Al on Ga's site next to Li on Zn's site in InGaZnO4 (P2/m) (with its cations ordered, net spin 1 μB at charge 0 and 0 μB at charge -1) was studied in HSE06 + one-dimensional multiphonon theory (remark: the pair isn't bound at some charges; the carrier changes its orbital on the way; from an extrapolated curve; near or past the s-wave limit, so it only shows fast capture; such values missed their lab check badly, and real capture can be far faster), where its direct multiphonon capture cross-section at 300 K (hole capture at charge -1) equals 4.7e-14 cm², its direct multiphonon capture cross-section at 150 K (hole capture at charge -1) equals 6.1e-14 cm², its direct multiphonon capture cross-section at 450 K (hole capture at charge -1) equals 4.2e-14 cm², its direct multiphonon capture coefficient at 300 K (hole capture at charge -1) equals 3.9e-07 cm³/s and its activation energy of the capture cross-section near 300 K (hole capture at charge -1) equals -0.01 eV.
Within r²SCAN ΔSCF on r²SCAN+rVV10 geometries, an N atom (in C2H6NZr; bonded to 2 C and Zr) of the adsorbed product of the step O-H* + (O)2Zr(NMe2)2* → (O)3Zr(NMe2)* + HNMe2 (earlier: Zr(NMe2)4 binds at O-H and loses NMe2 as HNMe2, then the grafted group loses NMe2 as HNMe2 to another O-H) on amorphous SiO2 with 4.1 OH groups/nm² (adsorbate coverage of 0.69 per nm²) (remark: its lab check passed, but had no case like this; one small patch, and a learned potential made the glass; the surface is metastable, as it has a lower form; the product may have lower forms) is found to have a core-level N 1s binding energy (from the vacuum level of the adsorbate-free surface, calibrated to one measured line) of 403.90 eV.
the surface reaction CH3OH_ads → CH3_ads + OH_ads on Rh(111) with an O precoverage of 11.9 × 10¹⁴ atoms/cm² (lateral cell area: 1.01 nm²) was studied in harmonic transition-state theory on rev-vdW-DF2 (remark: this method missed its lab check on clean surfaces' barriers), where its log10 of the forward rate constant in s⁻¹ (200 °C) equals -12.6, its log10 of the forward rate constant in s⁻¹ (300 °C) equals -8.1, its log10 of the forward rate constant in s⁻¹ (400 °C) equals -4.9, its log10 of the backward rate constant in s⁻¹ (300 °C, per site at unit coverages) equals 0.1 and its log10 of the reaction probability per collision from the gas (300 °C, if the layer doesn't block it) equals -18.6.
Within RPBE on rescaled r²SCAN geometries, the V_Al–I complex in TiAl3 intermetallic (I4/mmm) (most favorable of the nonequivalent Al sites, I surrounded by 4 Ti and 8 Al, counting the cost of creating the vacancy, I supplied by HI with H2 evolution, Al chemical potential from its elemental phase) (remark: not checked against measurements) is found to have a solution energy (without zero-point energy) of 2.49 eV and a solution energy (with zero-point energy from r2SCAN) of 2.51 eV.
The reaction Zr(hfac)2* + 2 F* → Zr vacancy + ZrF2(hfac)2(g) at a top Zr atom (originally bonded to 6 F; already out on the surface, 6.4 Å from its lattice site) on F-covered monoclinic ZrO2(-111), 18.0 F atoms/nm² (rebuilt surface, 1.33 nm² simulation cell) was studied in r²SCAN+rVV10 (remark: not checked against measurements; crowded by its periodic images; the last uptake includes an O atom's return to its site; the surface has many rebuilt forms, and lower ones may exist; the surface is metastable, as it has a lower form), where its desorption energy of the etch product equals 3.44 eV.
Within r²SCAN on HSE06 geometries, the Sr_Hf–Cu_i complex in monoclinic HfO2 (P2_1/c) (charge 0, spin 1/2, about C1 symmetry, nucleus: Hf with 7 O at 2.04 to 2.24 Å and 1 Cu at 2.55 Å, 2.55 Å from the atom with the most spin) (remark: hardly checked against measurements for such a metal; the isotropic part lacks core polarization) is found to have an isotropic ¹⁷⁷Hf hyperfine coupling a of -6.32 MHz and an axial ¹⁷⁷Hf hyperfine coupling b (A∥ = a + 2b) of -0.30 MHz.
Within r²SCAN, In-site Cd in the core of the 90° In-core Shockley partial in indium phosphide (InP) (F-43m) (Burgers vector 1/6⟨112⟩, line along ⟨110⟩, glide plane (111), core structure: glide set, with the double-period reconstruction, one defect per 16.7 Å of line) (remark: not checked against measurements; includes the potential of a charged line, which depends on the cell) is found to have a transition level above the bulk valence band (+1/-1, at the core) of 0.92 eV.
Within GGA-PBEsol, antipolar orthorhombic (Pbca) ZrO2 with N on 1.56% of the anion sites and F on 1.56% of the anion sites (fully relaxed Zr32O62NF supercell) (remark: not checked against measurements) is found to have an energy relative to the polar Pca21 phase of -9.7 meV per formula unit.
a regular As–As bond carrying 2 additional F atoms, near the Al2O3/As-terminated GaAs(001) interface (in the GaAs, 1.0 Å away from interface 1 with Al2O3, top (001) face, arsenic termination) was studied in HSE (remark: one site in one model; not checked against measurements), where its binding energy (positive if bound) relative to 2 free F atoms (charge 0 before and after) equals 8.43 eV.
Within r²SCAN, a Ga atom (bonded to 4 O; 2.97 Å from the defect) at interstitial H (charge -1; as H on metal; nearest metals Zn at 1.6 Å, In at 1.9 Å, Ga at 2.8 Å, In at 2.9 Å and Ga at 3.0 Å) in amorphous phase of In-Ga-Zn-O with 4:1:1 cation stoichiometry (remark: not checked against measurements; a learned potential made the glass; usually not the lowest form at this charge; includes a lasting rearrangement of the glass; without the cell's charged background, about 0.2 eV higher per unit of positive charge; with the core hole its sign may differ) is found to have an initial-state Ga 1s binding-energy shift (relative to its element's mean in the defect-free film) of 0.12 eV and an initial-state Ga 1s binding-energy shift (relative to the same atom without the defect) of 0.02 eV.
Within RPBE on r²SCAN geometries, interstitial vanadium diffusion in hafnium nitride (HfN) (Fm-3m) (remark: not checked against measurements) is found to have a migration barrier (in all three dimensions) of 0.86 eV and a solution energy at the highest saddle (against bulk V) of 9.04 eV.
Within LAK on r²SCAN geometries, a Ga atom (bonded to 4 O at 1.78 to 1.90 Å) (the higher in coupling of 2 such) in amorphous gallium-zinc oxide (2:1 Ga:Zn) (defect-free, melt-quenched sample 7) (remark: such values missed their lab check; a learned potential made the glass; the sign means little, as η is near 1) is found to have a quadrupole coupling C_Q of ⁷¹Ga of 30.6 MHz.